According to DFT (PBEsol), Ti6GaSb in #200 has a line resistivity at 8 nm linewidth and 300 K (square cross-section) of 110.4 μΩ-cm.